Simulation summary

Within HSE06 on r2SCAN+rVV10 geometries, the 180° domain wall on (010) in polar orthorhombic (Pca21) ZrO2 (with the tetragonal pattern kept and the polar layers shifted by half a cell) (remark: not checked against measurements) is found to have a theoretical band gap (of a single domain, on the supercell's k-mesh) of 5.53 eV, a theoretical band gap (with the walls, on the supercell's k-mesh) of 5.50 eV, a valence band edge relative to a single domain's of 0.05 eV and a conduction band edge relative to a single domain's of 0.02 eV.